| crystal | space group | theory | result |
|---|---|---|---|
| CoAg2Al | No. 156 | LDA (VWN) | DOS near E_F (about ±0.2 eV) 0.673 states/eV per atom; mean magnitude of the group velocity on the Fermi surface 3.846 10⁵ m/s; DOS spin polarization near E_F -33.85 % |
| HgBe3S4 | No. 156 | SevenNet-0 (machine-learned potential) | elastic stiffness c44 27.01 GPa; polycrystalline Poisson's ratio ν (Hill average) 0.296; polycrystalline longitudinal sound velocity 5.047 km/s; shear sound speed (polycrystalline) 2.717 km/s; Debye temperature from elastic wave velocities 351.2 K |
| TaWN | No. 156 | LAK | formation energy per atom -0.28 eV per atom |
| In4PN3 | No. 215 | GGA-PBE | formation energy per atom 0.14 eV per atom |